- SiH3(NiPr2) on unpassivated, bare Ru(0001), coverage 0.99 per nm², intact: vdW-DF2 (remark: the same calculation in r2SCAN+rVV10 missed its lab check; at best metastable, as a reacted form is lower in r2SCAN+rVV10) adsorption energy (negative if bound) -0.58 eV
- bare GaN (10-10) substrate, surface N atom (bonded to 3 Ga, and to Hf of the adsorbate; level with the adsorbate-free surface's top heavy atom) beside the adsorbed product of the step Hf(NMe2)4 → Hf(NMe2)3* + NMe2*, coverage 1.01 per nm²: r²SCAN on r²SCAN+rVV10 geometries (remark: the product may have lower forms) Bader charge of N (ground state) -1.63 e, Bader charge of N (with the core hole, counting its charge) -1.35 e
- neutral Ti atom interacting with a neutral Lu atom in vacuum, lowest electronic state found, spin-unrestricted: scalar-relativistic r²SCAN net number of unpaired spins (0.3 Å apart) 1, net number of unpaired spins (0.35 Å apart) 1, net number of unpaired spins (0.4 Å apart) 1, net number of unpaired spins (0.45 Å apart) 1, net number of unpaired spins (0.5 Å apart) 1, net number of unpaired spins (0.6 Å apart) 1
- aqueous equilibrium [HfCl(OH)(H2O)6]²⁺ + Cl⁻ + H⁺ ⇌ [HfCl2(H2O)5]²⁺ + 2 H2O: LC-ωPBE-D3(BJ)/SMD//B3LYP-D4 with no outer waters and a literature proton hydration energy (remark: not checked against measurements, and ωB97M-V/SMD's mean absolute error on binding constants is 8.1 log units) log10 of the equilibrium constant at 25 °C 4.6
- dissociative attachment process e + SnClI3 → I + SnClI2⁻ in the gas phase: r²SCAN-D4//ωB97X-D3(BJ) (remark: not checked against measurements) thermochemical threshold energy at 0 K -1.62 eV
- amorphous GaZnO_x (Ga/Zn = 1/2), O atom (bonded to 1 Ga and 3 Zn; 2.61 Å from the defect) at an O vacancy holding one H (charge +1; as H on metal; the missing O was bonded to 1 Ga and 3 Zn; nearest metals Ga at 1.8 Å, Zn at 1.9 Å, Zn at 2.4 Å, Zn at 3.0 Å and Zn at 3.2 Å): r²SCAN (remark: such values missed their lab check; a learned potential made the glass) quadrupole coupling C_Q of ¹⁷O -2.34 MHz, field-gradient asymmetry η 0.40
- 1T-titanium diselenide [P-3m1, No. 164], r2SCAN structure: PBEsol (remark: without dispersion, so weakly bound layers or chains may lie too far apart; it has a gap, or nearly one, in some functional, so may be no metal; the lattice has imaginary phonons at 295 K in one or more functionals) ballistic conductance per area (across the (0001) plane) 0.0537 ×10¹⁵ S/m², ballistic conductance per area (across the (10-10) plane) 0.172 ×10¹⁵ S/m², ballistic conductance per area (across the (11-20) plane) 0.175 ×10¹⁵ S/m², ballistic conductance per area (across the (10-11) plane) 0.159 ×10¹⁵ S/m²
- octafluorocyclobutane adsorbed on TiN(111), with a full layer of NH in the places of the next N, coverage 1.08 per nm², intact: r²SCAN+rVV10 (remark: an idealized termination) deformation energy of the surface 0.00 eV, deformation energy of the adsorbate 0.00 eV, interaction energy of the deformed adsorbate and surface -0.36 eV, nonlocal dispersion term of the adsorption energy -0.30 eV
- the gas-phase reaction Si(OMe)3(OiPr) → Si(OMe)3 + OiPr: a collision-limit estimate on CCSD(T)//PBE0-D3(BJ) (remark: not checked against measurements) log10 of an upper bound on the high-pressure rate constant in s⁻¹ (200 °C) -38.9, log10 of an upper bound on the high-pressure rate constant in s⁻¹ (300 °C) -28.6, log10 of an upper bound on the high-pressure rate constant in s⁻¹ (400 °C) -21.3
- amorphous HfO2 with 6.7 OH per nm², reaction O-H* + HfCp2Me2 → O-Hf(C5H5)2Me* + CH4 (HfCp2Me2 = bis(cyclopentadienyl)dimethylhafnium), 1.19 nm² cell, gas at 10 Pa: transition-state theory on optB88-vdW//r²SCAN+rVV10 (remark: r2SCAN+rVV10 missed its lab check on sticking probabilities; one patch of a glass that a learned potential made) log10 of the net rate per site in s⁻¹, ignoring competing reactions (150 °C) 1.6, log10 of the net rate per site in s⁻¹, ignoring competing reactions (250 °C) 1.6, log10 of the net rate per site in s⁻¹, ignoring competing reactions (350 °C) 0.9, log10 of the net rate per site in s⁻¹, ignoring competing reactions (450 °C) 0.5
- (100)-oriented iridium with a clean surface, 1.18 nm² cell: rev-vdW-DF2//r²SCAN+rVV10 work function 5.80 eV
- La3Pt4 [R-3, No. 148], r2SCAN structure: r²SCAN mean Fermi velocity 3.72 ×10⁵ m/s
- amorphous SiO2 with a surface Si-CH3 density of 4.1 nm⁻², C atom (in a molecule with no bond to the surface; bonded to H and 2 C) of intact adsorbed hexafluoroacetylacetone (enol), coverage 0.69 per nm²: r²SCAN on r²SCAN+rVV10 geometries (remark: one small patch, and a learned potential made the glass; at best metastable, as a reacted form is lower) Bader charge of C (ground state) 0.06 e, Bader charge of C (with the core hole, counting its charge) -1.26 e, adsorbate's gain of Bader electrons with the core hole (which overstates the charge transfer) 0.07
- amorphous In-Ga-Zn oxide (In:Ga:Zn = 1:3:2), O atom (neighbours Ga at 1.85 Å (which has 4 O), Ga at 1.88 Å (4 O), In at 2.12 Å (5 O); 2.57 Å from the defect) at an O vacancy (charge 0; the missing O was bonded to 1 In, 1 Ga and 1 Zn; nearest metals Zn at 1.5 Å, Ga at 1.6 Å, In at 2.5 Å, Ga at 3.1 Å and Ga at 3.1 Å): LAK with a full core hole on r²SCAN geometries (remark: such values missed their lab check; a learned potential made the glass) shift of the onset of the O K-edge absorption (relative to the same atom without the defect) -0.38 eV, shift of the centroid of the O K-edge absorption (relative to the same atom without the defect) -0.09 eV
- silicon-doped HfO2 in the polar Pca2_1 phase, Si on 6.25% of cation sites, (111) film at 0% biaxial strain, one quasi-random Hf30Si2O64 cell, uniform polarization reversal with the polar and spacer layers swapping roles: LDA (remark: not checked against measurements; another path to the same state is lower) switching barrier 65.6 meV per formula unit
- gas-phase bond fission of Si(GeH3)Cl3 yielding Si(GeH3)Cl2 + Cl: ωB97M-V//ωB97X-D3(BJ) (remark: not checked against measurements) bond dissociation energy at 0 K 4.65 eV